compound, case, functional, remark, result
interstitial O near the interface of orthorhombic Hf0.5Zr0.5O2(100) on amorphous SiO2, "0.8 Å into the amorphous SiO2 from interface 2, bonded to 1 O + 1 Si at charge +2, bonded to 1 Hf + 2 Si at charge -2", HISS, one site in one model; includes a wider rearrangement of the stack; its rebonding leaves an atom further out short of a bond; the same calculation in HSE06 missed its lab check, "effective electron correlation energy, U_eff, of the defect in charge state +1 0.13 eV"
interstitial In near the interface of amorphous Al2O3 on amorphous InGa3Zn2O8, "5.7 Å into the amorphous InGa3Zn2O8 from interface 2, bonded to 6 O at charge +3, bonded to 1 In + 3 O at charge +1", HSE06, one site in one model; not converged with the cell's size; this method missed its lab check, "effective electron correlation energy, U_eff, of the defect in charge state +2 -1.14 eV"
O vacancy near the interface of nitrided SiO2 on 4H-SiC(11-20), "layer: amorphous SiO2, distance from interface 1: 5.3 Å, bonded atoms: 2 Si", HISS, one site in one model; the same calculation in HSE06 missed its lab check, "effective electron correlation energy, U_eff, of the defect in charge state +1 -0.88 eV"
Ga on Si's site near the interface of Si3N4 on the polar faces of GaN, "4.0 Å into the amorphous Si3N4 from interface 1, the Ga face, (0001), of GaN against Si3N4, at a site bonded to 4 N", TASK, one site in one model; its rebonding leaves an atom further out short of a bond; involves a charge at which the stack's own anions bond to each other; the same calculation in HSE06 missed its lab check, "effective electron correlation energy, U_eff, of the defect in charge state 0 0.21 eV"
Ga-on-As substitution close to the interface of a pseudomorphic In0.5Ga0.5As layer on InP(001), "In0.5Ga0.5As side of interface 1, d = 3.8 Å, NN = 2 Ga + 2 In", TASK, one site in one model; the same calculation in HSE06 missed its lab check, "effective electron correlation energy, U_eff, of the defect in charge state +1 0.25 eV; effective electron correlation energy, U_eff, of the defect in charge state 0 0.51 eV; effective electron correlation energy, U_eff, of the defect in charge state -1 0.40 eV"
V_Si near the interface of HfO2/SiO2 on Si(001), "site coordinated to 4 Si in the Si layer, 4.4 Å below its upper (001) interface with SiO2 (interface 1)", TASK, one site in one model; a nearby site is lower; a lower state of another sort isn't counted; the defect moves or rebonds away from this site; a broken-symmetry spin state; the same calculation in HSE06 missed its lab check, "effective electron correlation energy, U_eff, of the defect in charge state -1 0.38 eV"
N on O's site near the interface of amorphous Al2O3 on amorphous InGaZn4O7, "2.2 Å into the amorphous InGaZn4O7 from interface 1, at a site bonded to 4 Zn", r2SCAN, one site in one model; includes a wider rearrangement of the stack; not converged with the cell's size; the same calculation in HSE06 missed its lab check, "effective electron correlation energy, U_eff, of the defect in charge state +4 0.25 eV; effective electron correlation energy, U_eff, of the defect in charge state +3 -0.15 eV; effective electron correlation energy, U_eff, of the defect in charge state +2 0.26 eV; effective electron correlation energy, U_eff, of the defect in charge state +1 -0.56 eV"
O-vacancy defect close to the Al2O3 (amorphous)/ZnO(11-20) heterointerface, "5.5 Å inside the ZnO layer from interface no. 1, 4-fold Zn coordination", HISS, one site in one model; the same calculation in HSE06 missed its lab check, "effective electron correlation energy, U_eff, of the defect in charge state +1 -0.48 eV"